First-principles data

Q: What does MACE-MPA-0 (machine-learned potential) give for CoGe2NiSi4 (#6)?
A: The E_f is -0.1 eV atom⁻¹.

Q: What does r²SCAN give for HfO2 (P42/nmc) (-1.6% biaxial strain in the (001) plane)?
A: The theoretical Eg (direct) is 5.014 eV.
Experiment gives unstrained HfO2 (phase not stated) a smallest direct gap of 5.9 eV.

Task: estimate the HSE06+D3(BJ) result for LaRbO2 (R-3m) (at 10 GPa).
Answer: theoretical Eg (direct) 2.825 eV

Q: What does GGA-PBEsol give for Y2GeMoS8 (#119) ((001) biaxial strain, ε = -1%)?
A: The lattice constant a is 8.814 Å, the c-axis lattice parameter is 7.382 Å, the density ρ is 3.491 g/cm³, the average nearest-neighbour interatomic distance is 2.290 Å, the distance from molybdenum to the closest atom in its first coordination shell is 2.169 Å and the maximum distance from Mo to its first-shell neighbors is 2.169 Å.

Task: estimate the SevenNet-l3i5 (machine-learned potential) result for GaIn2PAs2 (#8) ((001) biaxial strain, ε = +1%).
Answer: volume 27 Å³/atom

Q: What does r²SCAN+rVV10 give for ZnSn4S5 (#139) (under 3 GPa)?
A: The lattice constant a is 3.978 Å, the c-axis lattice parameter is 28.25 Å, the density ρ is 5.203 g/cm³, the average nearest-neighbour interatomic distance is 2.509 Å, the distance from zinc to the closest atom in its first coordination shell is 2.290 Å and the maximum distance from Zn to its first-shell neighbors is 2.290 Å.

Task: estimate the GGA-PBE result for Ni3Co3Mn2 (#115) (uniaxially strained by -1% along [001]) (remark: doubtful).
Answer: magnetization M 1.3 Bohr magnetons per atom

Q: What does SCAN give for AlYSc2O6 (#187)?
A: The volume is 12 Å³/atom.